Calculated properties

Formula	Case	Theory	Remark	Nuclear quadrupole coupling constant C_Q of ¹⁷O [MHz]
a-InGaZnO$_4$ cooled at a rate of 3 × 10¹² K/s	O atom (bonded to 1 In, 1 Ga and 2 Zn; 3.04 Å from the defect) at an O vacancy (charge 0; the missing O was bonded to 1 Ga and 2 Zn; nearest metals Ga at 1.4 Å, Zn at 1.8 Å, Zn at 1.9 Å, Ga at 2.9 Å and Ga at 3.0 Å)	HSE06 on r2SCAN geometries	such values missed their lab check; a learned potential made the glass	-0.69